Calculated properties

[r²SCAN+rVV10] Pca21-phase ZrO2 doped with 3.12% La and 3.12% Y (cation-site basis) and containing 1.56% compensating O vacancies (O-site basis), unstressed, one Zr30LaYO63 special quasi-random structure, single-domain, long axis labelled 1, positive 3 along the polarization relative to the fluorite parent phase (remark: not checked against measurements): elastic stiffness constant C11 = 357 GPa, elastic stiffness constant C22 = 356 GPa, elastic stiffness constant C33 = 354 GPa, elastic stiffness constant C23 = 116 GPa, elastic stiffness constant C13 = 108 GPa, elastic stiffness constant C12 = 139 GPa